Task: estimate the DFT (PBE) result for an Au(W) center in ordered Mo₀.₈₇₅W₀.₁₂₅ (Im-3m) (substituted fraction x = 1/4) (remark: doubtful: it includes the strain energy of another functional's geometry).
Answer: substitution energy 1.32 eV